Computed values

Calculations on the etch step (*O)2SiF2 + CF3(g) → (*O)SiF2(CF3) + *O• (CF3• breaking the Si-O back bond, from the Si side; once the site has reacted with 1 HF) on α-cristobalite SiO$_{2}$(101) surface with a coverage of 4.9 F/nm² (1.63 nm² cell) with RPBE//r2SCAN+rVV10 (remark: r2SCAN+rVV10 missed its lab check on barriers; a lower path may exist; semilocal DFT tends to lower or remove radicals' barriers) yield an intrinsic activation barrier (referenced to the adsorbed reactants) of 2.36 eV, a saddle-point energy relative to the separated-reactant asymptote of 2.49 eV, a reverse barrier of 0.28 eV and an overall energy barrier (largest rise from any state to a later one) of 2.49 eV. With HSE06-D3(BJ)//r2SCAN+rVV10 with a ωB97M-V cluster correction, we obtain for the etch step (*Ge)2(*GeH)Ge(OH) + H2O(g) → (*Ge)(*GeH)Ge(OH)2 + *GeH (H2O breaking the Ge-Ge back bond) on Ge(100)-(2×1), with one H on each dimer atom (1.28 nm² cell) (remark: r2SCAN+rVV10 missed its lab check on barriers) an intrinsic activation barrier (referenced to the adsorbed reactants) of 1.84 eV, a saddle-point energy relative to the separated-reactant asymptote of 1.36 eV and a reverse barrier of 0.92 eV.